Formula, Method, Remark, log₁₀ of the desorption rate coefficient in s⁻¹ at 200 °C, log₁₀ of the desorption rate coefficient in s⁻¹ at 300 °C, log₁₀ of the desorption rate coefficient in s⁻¹ at 400 °C
CH₃I adspecies on the Si termination of Mo₅Si₃(110), detailed balance with unit sticking on optB88-vdW//rev-vdW-DF2, the same calculation in rev-vdW-DF2 missed its lab check on binding energies, 6.6, 8.0, 9.1
Al(EtCp) adsorbed on Al-terminated Ni2Al3(10-11), detailed balance with unit sticking on r2SCAN+rVV10//rev-vdW-DF2, the same calculation in rev-vdW-DF2 missed its lab check on binding energies, -4.6, -0.8, 1.8
cyclo[C(CHCH₃)CHCHCHCH]/NiAl(100) adsorption system (Al-terminated surface), detailed balance with unit sticking on optB88-vdW//rev-vdW-DF2, the same calculation in rev-vdW-DF2 missed its lab check on binding energies, -16.7, -10.5, -6.2
HF adsorbed on Si-terminated HfSi(210) (axes b < c < a), detailed balance with unit sticking on optB88-vdW//rev-vdW-DF2, the same calculation in rev-vdW-DF2 missed its lab check on binding energies, 8.2, 9.3, 10.1
PtF₃ adsorbed on the Pt(111) surface, detailed balance with unit sticking on r2SCAN+rVV10//rev-vdW-DF2, the same calculation in rev-vdW-DF2 missed its lab check on binding energies, -23.8, -16.5, -11.4
IrF₄ adsorbed on the Ir(100) surface, detailed balance with unit sticking on RPBE//rev-vdW-DF2, the same calculation in rev-vdW-DF2 missed its lab check on binding energies, 1.1, 3.9, 5.8
cyclo[CH(SiI₃)CHCHCHCH] adsorbate on the Si/Ti-terminated (131) surface of C54-phase TiSi₂ (axis setting a < b < c), detailed balance with unit sticking on rev-vdW-DF2, "this method missed its lab check on binding energies; some starts fell apart, so it may be short-lived", -5.8, -1.5, 1.5
CH₃CHCHN(CH₃)CH₃ adsorbed on Al/Cu-terminated θ-CuAl₂(101), detailed balance with unit sticking on r2SCAN+rVV10//rev-vdW-DF2, the same calculation in rev-vdW-DF2 missed its lab check on binding energies, 6.5, 8.4, 9.7